With rSCAN, we obtain for Cs2CaHgF6 [Fm-3m] (remark: doubtful: it includes the strain energy of another functional's geometry) an energy of mixing ΔE_mix (reference states: CsHgF3 and CsCaF3, both in space group Pm-3m) of 1.065 meV atom⁻¹.